Calculated properties

hexagonal IrAl₃ (0001) surface [P6₃/mmc, No. 194], outermost layer Al, subsurface IrAl by r²SCAN → outer atoms move out from slab middle (Al) -0.08 Å
tetragonal CaPd₂As₂ (001) surface [I4/mmm, No. 139], outermost layer half a layer of Ca, subsurface As by r²SCAN → outer atoms move out from slab middle (Ca) -0.45 Å
LaMnCoGe2 [I-4m2], (001) surface, ending in half a plane of La over Ge by r²SCAN → outer atoms move out from slab middle (La) -0.33 Å
tetragonal Pd₃PtS₄ (101) surface [P4₂/m, No. 84], outermost layer Pd, subsurface 2 S by r²SCAN → outer atoms move out from slab middle (Pd) -0.28 Å
orthorhombic SrMg₃Si₃ (110) surface [Cmcm, No. 63], outermost layer Sr, subsurface Mg by r²SCAN → outer atoms move out from slab middle (Sr) -0.15 Å
Sr4CaTe5 [I4/mmm], (110) surface, ending in Sr4CaTe5 over Sr4CaTe5 by r2SCAN+rVV10 → outer atoms move out from slab middle (Sr) -0.05 Å, outer atoms move out from slab middle (Ca) -0.32 Å
rhombohedral CaGa₂As₂ (101̄4) surface [R3̄m, No. 166], outermost layer Ga, subsurface CaAs₂ by r²SCAN → outer atoms move out from slab middle (Ga) -0.54 Å
α-LaS₂ (100) surface, outermost layer S, subsurface La by r²SCAN → outer atoms move out from slab middle (S) 0.05 Å